Computed values

Calculations on tris(dimethylamino)(methyl)silane adsorbed on bare (111) face of copper (0.88 nm² supercell) with transition-state theory on optB88-vdW//r2SCAN+rVV10 (remark: not checked against measurements) yield a log10 of the rate constant of molecular desorption in s⁻¹ (150 °C) of 12.0.